Simulation summary

With HSE06, we obtain for a pair made of silicon-site germanium and silicon-site phosphorus in beta-Si3N4 (most stable configuration of each charge state) (remark: its two charges lie on unlike sites or axes; not checked against measurements) a (+1/-1) charge transition level above the VBM at -1.5% hydrostatic volume change of 4.022 eV, a (+1/-1) charge transition level above the VBM at +1.5% hydrostatic volume change of 3.903 eV, an ε(+1/-1) − E_VBM at -2% biaxial (001) strain of 4.158 eV, an ε(+1/-1) − E_VBM at +2% biaxial (001) strain of 3.718 eV, a (+1/-1) charge transition level above the VBM at -1% strain under uniaxial stress along [100], most favorable defect orientation of 3.975 eV and a (+1/-1) charge transition level above the VBM at +1% strain under uniaxial stress along [100], most favorable defect orientation of 3.920 eV.

Calculations on the N2 interstitial in amorphous In-Zn oxide with a cation ratio of In:Zn = 1:1 (mean over sites next to voids) with HISS (remark: a learned potential made the glass; not checked against measurements; a lower hop is often missed; one hop doesn't show how mobile it is) yield a lowest barrier for an elementary N2 migration step at charge 0 of 1.61 eV.

With rev-vdW-DF2//r2SCAN+rVV10, we obtain for the removal of one surface atom as GaCl3(g) on Cl adsorbed on clean In0.5Ga0.5As(110), coverage 8.2 nm⁻² (1.46 nm² surface cell) (remark: not checked against measurements; a rebuilt layer, which a real surface needn't reach; an upper bound; the alloy is an ordered stand-in) an energy cost of removal at the easiest site found, with any ligands abstracted from the surface of 1.62 eV.

With r2SCAN+rVV10//rev-vdW-DF2, we obtain for the decomposition of adsorbed cyclo[CH2CH2CH2CHCHCH] to adsorbed 1,3-cyclohexadiene and adsorbed H on Ir(100) (chd: 1,3-cyclohexadiene) (remark: not checked against measurements) a reaction energy at infinite separation of the adsorbed species of -0.66 eV.

With r2SCAN, we obtain for Sn migration by the vacancy mechanism in OsAl (space group Pm-3m) (on Os's site, paired with a vacancy of Os) (remark: not checked against measurements; an upper bound; activation energies built on it missed their lab check) a migration barrier in all three dimensions of 3.13 eV and a highest saddle-point energy for solute jumps, relative to the most stable solute–vacancy pair of 1.73 eV.

With HSE06 ΔSCF on r2SCAN+rVV10 geometries, we obtain for a C atom (in C5HF6O2; bonded to H and 2 C) of reacted hexafluoroacetylacetone (enol) (split into C5HF6O2 (on Zn) and H (on O)) on fluorinated wurtzite-phase ZnO(10-10) carrying 11.9 F/nm² (surface coverage 0.75 nm⁻²) (remark: its lab check passed, but had no case like this; the surface is metastable, as it has a lower form; other products may be lower) a BE(C 1s) relative to E_vac of the surface prior to adsorption (single-line experimental calibration) of 291.27 eV.

Calculations on a normal Hf–O bond near the HfO2/Si interface on the (001) face (1.7 Å into the amorphous HfO2 from interface 1, the upper (001) face of Si against HfO2, total charge 0, reaction: among the atoms of Hf-O + H2O, a step that breaks Si-O, Hf-O and O-H and forms Si-O, Si-O and O-H) with HISS (remark: one path at one site in one model; a more direct path may be much lower; more than one step, with one saddle converged; not checked against measurements) yield an ETS − EIS of 1.62 eV.

Calculations on the gas-phase oxidative addition NbHCp2 + H2 → NbH3Cp2 with ωB97M-V//ωB97X-D3(BJ) (remark: this method missed its lab check on transition metals' reaction enthalpies) yield an enthalpy of reaction at 298 K of -83.1 kJ mol⁻¹, a Gibbs free energy change for the reaction at 100 °C and 1 bar of -29.3 kJ mol⁻¹, a Gibbs free energy change for the reaction at 200 °C and 1 bar of -14.7 kJ mol⁻¹, a Gibbs free energy change for the reaction at 300 °C and 1 bar of 0.2 kJ mol⁻¹ and a Gibbs free energy change for the reaction at 400 °C and 1 bar of 15.1 kJ mol⁻¹.

Calculations on an O atom (bonded to O, and to 2 Ga of the surface) of intact adsorbed O2 on bare GaAs(110) (coverage 0.74 per nm²) with PBEsol ΔSCF on r2SCAN+rVV10 geometries (remark: not checked against measurements; a bond of the surface opens; less sure, as electrons probably drifted into a level that the hole pulls down) yield a shift in O 1s core ionisation energy relative to oxygen attached to 2 H in H2O gas of -3.24 eV.

With HISS, we obtain for an interstitial O2 molecule in amorphous In-Ga oxide (In:Ga = 1:5) (Fermi level at the conduction band minimum, against O2 gas) (remark: a learned potential made the glass; not checked against measurements, and a related check on crystals missed; without dispersion) a standard deviation of the energy of formation at charge 0 across sites neighbouring voids of 0.28 eV, a standard deviation of the energy of formation at charge -1 across sites neighbouring voids of 0.31 eV and a standard deviation of the energy of formation at charge -2 across sites neighbouring voids of 0.32 eV.

With r2SCAN, we obtain for a pair made of silicon-site phosphorus and an interstitial fluorine atom in zinc blende SiGe (space group F-43m, no. 216) (an ordered alloy, charge 0, Cs symmetry, local vibrational mode: the 4th highest of 7, in a phonon gap) (remark: its lab check passed, but had no case like this) a harmonic vibrational wavenumber of 321 cm-1.

Calculations on the reaction Sn* + 4 F* + 3 HBr(g) → Sn vacancy + SnFBr3(g) + 3 HF(g) at a top Sn atom (originally bonded to 6 F) on SnF4(001) (1.65 nm² cell) with rev-vdW-DF2//r2SCAN+rVV10 (remark: r2SCAN+rVV10 missed its lab check on which materials etch) yield a net reaction energy per atom removed of 1.59 eV.

With r2SCAN+rVV10, we obtain for the band of the Ga-N stretch of NH2 bonded to Ga (one mode per cell) at the reacting site after the step N-H* + SiMe3(NMe2) → N-SiMe3* + HNMe2 on GaN(10-10) surface with each top-layer Ga capped by one NH2 and each top-layer N by one H (cell area 1.0 nm²) (remark: the product may have lower forms) an ω_harm of 594 cm-1 and a vibrational wavenumber in the harmonic approximation with hydrogen exchanged for deuterium of 577 cm-1.

Calculations on beryllium hopping between interstitial positions in indium phosphide InP (path: the lowest for long-range travel, charge +2) with PBEsol (remark: a rival form or path lies close; the same calculation in r2SCAN missed its lab check) yield a ΔVm (> 0 if the migration barrier rises under compression) of -2.0 Å3, a dE_m/dε for in-plane biaxial strain, (001) plane (ε > 0 in tension, min. over orientations) of 7 meV/%, a rate of change of the diffusion barrier with equibiaxial tensile strain in the (001) plane, highest value over orientations of 8 meV/%, a min. dE_m/dε over orientations (uniaxial stress ∥ [110], tensile ε > 0) of -22 meV/% and a largest (most positive) strain coefficient of the migration energy among orientations, under uniaxial tension along [110] of 29 meV/%.

With r2SCAN with HSE06 band edges, we obtain for dysprosium-site iron in dysprosium oxide Dy2O3 (space group Ia-3, no. 206) (occupying the 8a position with 6 neighbouring O at an average of 2.28 Å, element-referenced chemical potentials 0 eV (Fe) and 0 eV (Dy)) (remark: the defect may not keep this charge in a larger cell; the guest's 4f shell is frozen; not checked against measurements) a defect formation energy of the -3 charge state for EF at the valence band edge of 21.20 eV.

Calculations on Cu solute in titanium silicide TiSi (space group Pnma, no. 62) (Δμi ≤ 0 and vacancy E_f ≥ 0 as the only bounds on the rich limits, no limits from other compounds) with r2SCAN (remark: this method missed its lab check) yield a Q (V_Ti mechanism, equilibrium, Ti-rich, from the most stable site) of 9.72 eV and an activation energy for Ti-vacancy-mediated diffusion at equilibrium under Si-rich conditions, referenced to the most stable site of 4.89 eV.

With r2SCAN with HSE06 band edges, we obtain for aluminum-site lithium in indium aluminum nitride InAl7N8 (space group Cm, no. 8) (ordered alloy, substitution at a 2a site surrounded by 4 nitrogen atoms on average 1.91 Å away, with lithium and aluminum chemical potentials of -0.84 and -3.06 eV referenced to the pure elements) (remark: a lower state may be missing; not checked against measurements) a defect formation energy of the -2 charge state for EF at the valence band edge of 6.62 eV and a defect formation energy with EF halfway between the VBM and CBM of 2.09 eV.

Calculations on gaseous Si(OMe)2(OEt) (name: ethoxodimethoxosilicon) with binary-encounter-Bethe (BEB) theory on Hartree-Fock orbitals with an ωB97M-V threshold (remark: this method missed its lab check) yield a peak total electron-impact ionisation cross-section of 17.7 Å².

Calculations on gaseous SnCl2(NEtMe) (name: dichloro(ethylmethylamido)tin) with G0W0@ωB97X-D3(BJ)//ωB97X-D3(BJ) (remark: not checked against measurements) yield an IE of occupied level 1, numbered from the top with degenerate levels merged of 8.9 eV, an IE of occupied level 2, numbered from the top with degenerate levels merged of 10.5 eV, an IE of occupied level 3, numbered from the top with degenerate levels merged of 10.5 eV, an IE of occupied level 4, numbered from the top with degenerate levels merged of 10.8 eV, an IE of occupied level 5, numbered from the top with degenerate levels merged of 11.1 eV and an IE of occupied level 6, numbered from the top with degenerate levels merged of 11.2 eV.

Calculations on the reaction O-Sb(NMe2)2* + H → O-Sb(NMe2)(NMeCH2)* + H2 (hydrogen abstraction by a radical; following O-H* + Sb(NMe2)3 → O-Sb(NMe2)2* + HNMe2; the grafted Sb is bonded to one O of the surface) on α-cristobalite SiO2(101) with 4.9 single Si-OH groups per nm² (1.63 nm² surface cell) with r2SCAN+rVV10 yield a ZPE contribution to the surface reaction barrier Ea, referenced to the adsorbed reactant of -0.07 eV, a change in the transition-state energy on including ZPE, versus separated reactants of -0.05 eV, a ΔZPE_ads before reaction of 0.01 eV and a ZPE correction to the reaction energy, separated reactants → separated products of -0.10 eV.

With PBEsol ΔSCF on r2SCAN+rVV10 geometries, we obtain for a C atom (in C2H5S; bonded to 2 H, C and S) of reacted EtSH (split into C2H5S (on La) and H (on O)) on pristine hexagonal La2O3(0001) (surface coverage 0.83 nm⁻²) (remark: its lab check passed, but had no case like this; other products may be lower; a little less sure, as it converged slowly) a BE(C 1s) relative to E_vac of the surface prior to adsorption (single-line experimental calibration) of 289.53 eV.

With PBEsol on HSE06 geometries, we obtain for a pair made of silicon-site phosphorus and the silicon vacancy in 3C-SiC (space group F-43m, no. 216) (3C polytype, charge -1, spin 1, about Cs symmetry, nucleus: Si with 4 C at 1.82 to 1.91 Å, 3.67 Å from the atom with the most spin) (remark: the isotropic part lacks core polarization) a ²⁹Si a_iso of 9.72 MHz and an A_dip(²⁹Si) (A∥ = A_iso + 2A_dip) of 0.02 MHz.

With r2SCAN+rVV10, we obtain for one H2O molecule in vitreous MgSiO3 (at one cell's bottleneck, in a ring of 2 Mg, 5 Si and 7 O atoms, centred 1.75 Å from the nearest atom of the undisturbed glass, closest contact H to O 1.85 Å) (remark: a learned potential made the glass; for the intact gas, which may also react with the glass; one of the path's saddles is unconfirmed, so the barrier may be too low; a lower path may be missing) a length of the jump through the saddle point of 2.1 Å, a maximum host-atom displacement between the endpoints of the migration step of 0.3 Å, a migration energy Em for that individual jump from its shallower side, computed with coarser settings of 0.33 eV and a ΔE‡ for that one hop from the deeper to the shallower site (coarser settings) of 1.00 eV.

Calculations on a pair made of zirconium-site aluminum and oxygen-site carbon in monoclinic ZrO2 (charge +2, spin 1/2, on the O site with 3 Zr at a mean 2.09 Å, about C1 symmetry, nucleus: Zr with 7 O at 2.03 to 2.36 Å, 3.41 Å from the atom with the most spin) with r2SCAN on HSE06 geometries (remark: the isotropic part lacks core polarization; in a test radical the isotropic part was over 25% off the all-electron value) yield a ⁹¹Zr anisotropic hyperfine coupling constant b (A∥ = a + 2b) of -1.02 MHz.